According to r2SCAN+U, MgNiF4 in I41md (at 300 K) has a phonon frequency below which 50% of the heat is carried of 100 cm⁻¹ and a phonon frequency below which 90% of the heat is carried of 239 cm⁻¹.
At the r2SCAN level, germanium(IV) oxide in Pna21 (300 K) shows a phonon frequency below which 50% of the heat is carried of 58 cm⁻¹ and a phonon frequency below which 90% of the heat is carried of 178 cm⁻¹.
According to r2SCAN+rVV10, HfP2Se6 in R3 (600 K) has a phonon frequency below which 50% of the heat is carried of 29 cm⁻¹ and a phonon frequency below which 90% of the heat is carried of 56 cm⁻¹.
According to r2SCAN+U, In2AlVO6 in R3 (300 K) has a phonon frequency below which 50% of the heat is carried of 69 cm⁻¹ and a phonon frequency below which 90% of the heat is carried of 136 cm⁻¹.
At the r2SCAN level, CaMoN3 in C2/m (300 K) shows a phonon frequency below which 50% of the heat is carried of 80 cm⁻¹ and a phonon frequency below which 90% of the heat is carried of 212 cm⁻¹.
According to r2SCAN, Pr4O4Se3 in Amm2 (300 K) has a phonon frequency below which 50% of the heat is carried of 54 cm⁻¹ and a phonon frequency below which 90% of the heat is carried of 172 cm⁻¹.
According to r2SCAN, BaMg3(P2O7)2 in P21/c (at 600 K) has a phonon frequency below which 50% of the heat is carried of 60 cm⁻¹ and a phonon frequency below which 90% of the heat is carried of 255 cm⁻¹.
According to r2SCAN+rVV10, ZnInAlTe4 in I-4 (300 K) has a phonon frequency below which 50% of the heat is carried of 31 cm⁻¹ and a phonon frequency below which 90% of the heat is carried of 59 cm⁻¹.
At the r2SCAN level, Ca2Si5N8 in Cc (at 300 K) shows a phonon frequency below which 50% of the heat is carried of 80 cm⁻¹ and a phonon frequency below which 90% of the heat is carried of 407 cm⁻¹.
At the r2SCAN level, K4Al3Si3O12Cl in P-43n (at 600 K) shows a phonon frequency below which 50% of the heat is carried of 51 cm⁻¹ and a phonon frequency below which 90% of the heat is carried of 461 cm⁻¹.
At the r2SCAN level, Al2WO6 in P-31m (600 K) shows a phonon frequency below which 50% of the heat is carried of 120 cm⁻¹ and a phonon frequency below which 90% of the heat is carried of 425 cm⁻¹.
According to r2SCAN, calcium tetraborate in Pmn21 (600 K) has a phonon frequency below which 50% of the heat is carried of 211 cm⁻¹ and a phonon frequency below which 90% of the heat is carried of 700 cm⁻¹.